First-principles data

According to r2SCAN, interstitial carbon at the asymmetric Σ27 grain boundary (1 -4 1)/(-11 -4 5) in body-centred cubic tungsten (35.4° misorientation) (MLIP stability rank 2/77 (rank 1 most stable), solute coverage 0.78 atoms/nm²) (remark: not checked against measurements) has a solute energy relative to that at its most favourable site in bulk W (negative values indicate a segregation tendency) of -2.45 eV.